DFT results

With RPBE, we obtain for Li4ZrTiSi2O10 (space group P4mm) (-1.2% biaxial strain in the (001) plane) an electron effective mass of 1.97 electron masses. Calculations on Ge2STe (space group Pm) with SCAN (remark: doubtful: the gap is so narrow that the bands may be inverted) yield an electron effective mass of 0.29 electron masses. With rev-vdW-DF2, we obtain for Ge2SSe (space group Pmn2_1) (-1% biaxial strain parallel to (010)) an electron effective mass of 0.30 electron masses. Calculations on Ge3Si5 (space group Amm2) (+2% (100) biaxial strain, out-of-plane dimension fixed) with r2SCAN meta-GGA yield an electron effective mass of 0.20 electron masses.